## trigonal NiCoMo (P3m1, No. 156)
PBEsol results
remark: doubtful
spin polarisation near the Fermi level: -11.33 %